Simulation summary

[detailed balance with unit sticking on r2SCAN+rVV10//rev-vdW-DF2] BH2Cl adsorbed on the Mo (111) facet (remark: the same calculation in rev-vdW-DF2 missed its lab check on binding energies; some starts fell apart, so it may be short-lived): log10 k_des(200 °C) in s⁻¹ = -12.7, log10 k_des(300 °C) in s⁻¹ = -7.6, log10 k_des(400 °C) in s⁻¹ = -4.1
[detailed balance with unit sticking on optB88-vdW//rev-vdW-DF2] cyclo-[CH(SiCl3)CHCHCHCH] on Si-terminated NbSi2(10-12) (remark: the same calculation in rev-vdW-DF2 missed its lab check on binding energies): log10 k_des(200 °C) in s⁻¹ = 5.1, log10 k_des(300 °C) in s⁻¹ = 7.5, log10 k_des(400 °C) in s⁻¹ = 9.2
[detailed balance with unit sticking on r2SCAN+rVV10//rev-vdW-DF2] Al(N(CH3)2)3 adsorbed on Al/Co-terminated CoAl(110) (remark: the same calculation in rev-vdW-DF2 missed its lab check on binding energies; the slab's lower magnetic state isn't used): log10 k_des(200 °C) in s⁻¹ = -8.7, log10 k_des(300 °C) in s⁻¹ = -3.9, log10 k_des(400 °C) in s⁻¹ = -0.6
[detailed balance with unit sticking on optB88-vdW//rev-vdW-DF2] Al(N(CH3)2)Cl2 adsorbed on Al/Ni-terminated NiAl(110) (remark: the same calculation in rev-vdW-DF2 missed its lab check on binding energies): log10 k_des(200 °C) in s⁻¹ = -5.1, log10 k_des(300 °C) in s⁻¹ = -1.1, log10 k_des(400 °C) in s⁻¹ = 1.7
[detailed balance with unit sticking on RPBE//rev-vdW-DF2] O2 adsorbed on W(110) (remark: the same calculation in rev-vdW-DF2 missed its lab check on binding energies; some starts fell apart, so it may be short-lived): log10 k_des(200 °C) in s⁻¹ = 3.9, log10 k_des(300 °C) in s⁻¹ = 5.9, log10 k_des(400 °C) in s⁻¹ = 7.3
[detailed balance with unit sticking on RPBE//rev-vdW-DF2] AlHBr2 adsorbed at the Al-terminated γ-TiAl(110) surface (remark: the same calculation in rev-vdW-DF2 missed its lab check on binding energies): log10 k_des(200 °C) in s⁻¹ = 2.6, log10 k_des(300 °C) in s⁻¹ = 5.1, log10 k_des(400 °C) in s⁻¹ = 6.9
[detailed balance with unit sticking on optB88-vdW//rev-vdW-DF2] cyclo[CH2CH2CH2CH2CH2] adsorbed on the mixed Ru/Si-terminated (110) surface of CsCl-type RuSi (remark: the same calculation in rev-vdW-DF2 missed its lab check on binding energies): log10 k_des(200 °C) in s⁻¹ = 9.9, log10 k_des(300 °C) in s⁻¹ = 11.0, log10 k_des(400 °C) in s⁻¹ = 11.7
[detailed balance with unit sticking on r2SCAN+rVV10//rev-vdW-DF2] O2 adsorbed on Si-terminated HfSi(210) (axes b < c < a) (remark: the same calculation in rev-vdW-DF2 missed its lab check on binding energies; some starts fell apart, so it may be short-lived): log10 k_des(200 °C) in s⁻¹ = -12.6, log10 k_des(300 °C) in s⁻¹ = -7.6, log10 k_des(400 °C) in s⁻¹ = -4.2
[detailed balance with unit sticking on rev-vdW-DF2] BH2Cl adsorbed on the Rh (111) facet (remark: this method missed its lab check on binding energies; some starts fell apart, so it may be short-lived): log10 k_des(200 °C) in s⁻¹ = -7.7, log10 k_des(300 °C) in s⁻¹ = -3.5, log10 k_des(400 °C) in s⁻¹ = -0.6
[detailed balance with unit sticking on optB88-vdW//rev-vdW-DF2] Ta(CH3O)5 adsorbed on Al-terminated Al3Ta(110) (remark: the same calculation in rev-vdW-DF2 missed its lab check on binding energies; some starts fell apart, so it may be short-lived): log10 k_des(200 °C) in s⁻¹ = -16.4, log10 k_des(300 °C) in s⁻¹ = -10.0, log10 k_des(400 °C) in s⁻¹ = -5.5
[detailed balance with unit sticking on r2SCAN+rVV10//rev-vdW-DF2] SiH3F on a tetragonal MoSi2(110) surface terminated by both Mo and Si atoms (remark: the same calculation in rev-vdW-DF2 missed its lab check on binding energies): log10 k_des(200 °C) in s⁻¹ = 0.3, log10 k_des(300 °C) in s⁻¹ = 3.0, log10 k_des(400 °C) in s⁻¹ = 4.9
[detailed balance with unit sticking on r2SCAN+rVV10//rev-vdW-DF2] CH3NH2 on Al-terminated θ-CuAl2(001) (remark: the same calculation in rev-vdW-DF2 missed its lab check on binding energies): log10 k_des(200 °C) in s⁻¹ = 4.4, log10 k_des(300 °C) in s⁻¹ = 6.4, log10 k_des(400 °C) in s⁻¹ = 7.9
[detailed balance with unit sticking on r2SCAN+rVV10//rev-vdW-DF2] OCHNCO adsorbed on the Cu (111) facet (remark: the same calculation in rev-vdW-DF2 missed its lab check on binding energies): log10 k_des(200 °C) in s⁻¹ = 4.7, log10 k_des(300 °C) in s⁻¹ = 7.0, log10 k_des(400 °C) in s⁻¹ = 8.6
[detailed balance with unit sticking on r2SCAN+rVV10//rev-vdW-DF2] WF6 adsorbed on Si-terminated tetragonal WSi2(112) (remark: the same calculation in rev-vdW-DF2 missed its lab check on binding energies): log10 k_des(200 °C) in s⁻¹ = 0.5, log10 k_des(300 °C) in s⁻¹ = 3.0, log10 k_des(400 °C) in s⁻¹ = 4.7
[detailed balance with unit sticking on RPBE//rev-vdW-DF2] AlH2(N(CH3)2) on the Al-termination of Al3Ti(110) (remark: the same calculation in rev-vdW-DF2 missed its lab check on binding energies; some starts fell apart, so it may be short-lived): log10 k_des(200 °C) in s⁻¹ = 3.6, log10 k_des(300 °C) in s⁻¹ = 6.1, log10 k_des(400 °C) in s⁻¹ = 7.8
[detailed balance with unit sticking on rev-vdW-DF2] CH3CCH adsorbed on the Ru (10-15) facet (remark: this method missed its lab check on binding energies): log10 k_des(200 °C) in s⁻¹ = -17.4, log10 k_des(300 °C) in s⁻¹ = -11.4, log10 k_des(400 °C) in s⁻¹ = -7.2
[detailed balance with unit sticking on r2SCAN+rVV10//rev-vdW-DF2] atomic I adsorbed on Si-terminated C54-TiSi2(111) (remark: the same calculation in rev-vdW-DF2 missed its lab check on binding energies): log10 k_des(200 °C) in s⁻¹ = -11.9, log10 k_des(300 °C) in s⁻¹ = -7.4, log10 k_des(400 °C) in s⁻¹ = -4.3
[detailed balance with unit sticking on r2SCAN+rVV10//rev-vdW-DF2] C2H6/CoSi2(110) with mixed Co/Si termination (remark: the same calculation in rev-vdW-DF2 missed its lab check on binding energies): log10 k_des(200 °C) in s⁻¹ = 11.2, log10 k_des(300 °C) in s⁻¹ = 11.6, log10 k_des(400 °C) in s⁻¹ = 11.9
[detailed balance with unit sticking on optB88-vdW//rev-vdW-DF2] atomic Br adsorbed on Mo/N-terminated β-Mo2N(001) (remark: the same calculation in rev-vdW-DF2 missed its lab check on binding energies): log10 k_des(200 °C) in s⁻¹ = -28.0, log10 k_des(300 °C) in s⁻¹ = -20.7, log10 k_des(400 °C) in s⁻¹ = -15.6
[detailed balance with unit sticking on rev-vdW-DF2] CH3CCH/IrAl(110) with mixed Al/Ir termination (remark: this method missed its lab check on binding energies): log10 k_des(200 °C) in s⁻¹ = -10.2, log10 k_des(300 °C) in s⁻¹ = -5.4, log10 k_des(400 °C) in s⁻¹ = -2.0
[detailed balance with unit sticking on RPBE//rev-vdW-DF2] Br atom adsorbed on the Si-terminated TaSi2(10-12) surface (remark: the same calculation in rev-vdW-DF2 missed its lab check on binding energies): log10 k_des(200 °C) in s⁻¹ = -13.3, log10 k_des(300 °C) in s⁻¹ = -8.5, log10 k_des(400 °C) in s⁻¹ = -5.2
[detailed balance with unit sticking on rev-vdW-DF2] HMe-amd adsorbed on Si-terminated MnP-type RhSi(011) (axes b < a < c), HMe-amd: N,N'-dimethylacetamidine (remark: this method missed its lab check on binding energies): log10 k_des(200 °C) in s⁻¹ = -3.5, log10 k_des(300 °C) in s⁻¹ = 0.1, log10 k_des(400 °C) in s⁻¹ = 2.7
[detailed balance with unit sticking on rev-vdW-DF2] CH3CH2CH2CH3/TiN(100) with mixed N/Ti termination (remark: this method missed its lab check on binding energies): log10 k_des(200 °C) in s⁻¹ = 11.5, log10 k_des(300 °C) in s⁻¹ = 12.2, log10 k_des(400 °C) in s⁻¹ = 12.6
[detailed balance with unit sticking on rev-vdW-DF2] CH3/Al3Sc(111) with mixed Al/Sc termination (remark: this method missed its lab check on binding energies): log10 k_des(200 °C) in s⁻¹ = -5.7, log10 k_des(300 °C) in s⁻¹ = -1.9, log10 k_des(400 °C) in s⁻¹ = 0.8